PET-OMAD-S (machine-learned potential) run on monoclinic PdPtAs4 (space group #14), (001) face, thickness t = 12.0 Å finished: surface formation energy = 1.01 J m⁻²
r²SCAN+SOC run on orthorhombic YIrZn (space group #63), (100) face, thickness t = 6.2 Å (remark: doubtful: it includes the strain energy of another functional's geometry) finished: surface formation energy = 1.50 J m⁻²
DFT (r2SCAN) run on tetragonal Ti4O5 (space group #87), (001) face, thickness t = 8.3 Å finished: surface formation energy = 1.06 J m⁻²
WC run on Pt2CuIn4 (space group R-3m), (11-20) surface, 10.7 Å film (remark: doubtful: it includes the strain energy of another functional's geometry) finished: surface formation energy = 0.97 J m⁻²
SevenNet-l3i5 (machine-learned potential) run on rhombohedral BaSr2Cu (space group #166), (11-20) face, thickness t = 8.7 Å finished: surface formation energy = 0.22 J m⁻²
DFT (r2SCAN) run on tetragonal ScBiSe (space group #129), (110) face, thickness t = 8.1 Å finished: surface formation energy = 0.44 J m⁻²
hybrid DFT (HSE06) run on tetragonal RbMnSe2 (space group #119), (100) face, thickness t = 7.9 Å (remark: doubtful: it includes the strain energy of another functional's geometry) finished: surface formation energy = 0.27 J m⁻²
BEEF-vdW run on orthorhombic CaPtAl (space group #57), (010) face, thickness t = 11.3 Å (remark: doubtful: it includes the strain energy of another functional's geometry) finished: surface formation energy = 1.22 J m⁻²
hybrid DFT (HSE06) run on monoclinic La2Fe2P2N (space group #12), (110) face, thickness t = 10.4 Å (remark: doubtful: it includes the strain energy of another functional's geometry) finished: surface formation energy = 1.20 J m⁻²
hybrid DFT (HSE06) run on RbHgF2Br (space group P21/m), (110) surface, 15.6 Å film (remark: doubtful: it includes the strain energy of another functional's geometry) finished: surface formation energy = 0.09 J m⁻²
DFT (r2SCAN) run on MnFeCoPd (space group P4mm), (110) surface, 3.8 Å film finished: surface formation energy = 1.79 J m⁻²
PET-OMAD-S (machine-learned potential) run on tetragonal TiTa4W5 (space group #123), (110) face, thickness t = 6.8 Å finished: surface formation energy = 2.96 J m⁻²